We ran DFT-LDA on KRb2Sc3Te6 [Cm] and found that its E_mix (ref. RbScTe₂ and KScTe₂, both R3m) is 2.616 meV per atom.